V3Mo3Sn2 [R32], neutral Mo vacancy, 32-atom cell by DFT (r2SCAN) => density of states within about 0.4 eV of the Fermi level 0.694 states/eV per atom
Sn3Ge5Si4 [No. 6], substitutional boron impurity at the silicon site (next to 3 Ge and 1 Si), 12.5% B by SG4 => density of states within about 0.4 eV of the Fermi level 0.132 states/eV per atom
Sc3ZrN4 [No. 65], neutral scandium-site vacancy (site 2 of 2), 32-atom cell by DFT (r2SCAN) => density of states within about 0.4 eV of the Fermi level 0.084 states/eV per atom
Zn7Al [Fm-3m] by DFT-LDA => density of states within about 0.4 eV of the Fermi level 0.297 states/eV per atom